Calculated properties

SiC in F-43m, Sn on Si's site at the antiphase boundary on (110), after sliding sideways from the ideal structure, charge 0 | PBEsol on r2SCAN geometries (remark: not checked against measurements; the reference site may not be converged) | segregation energy (on the site nearest the fault plane, negative if bound): -0.091 eV | segregation energy (on the lowest site near the fault, negative if bound): -0.199 eV
Ru in P6₃/mmc, Ag on Ru's site at the coherent twin boundary on (10-11) | r2SCAN meta-GGA (remark: not checked against measurements) | segregation energy (on the tighter site in the fault plane, negative if bound): -0.048 eV | segregation energy (on the lowest site near the fault, negative if bound): -0.195 eV
Cu in Fm3̄m, Ga on Cu's site at the coherent twin boundary on (111) | PBEsol on r2SCAN geometries (remark: not checked against measurements) | segregation energy (on the site nearest the fault plane, negative if bound): -0.044 eV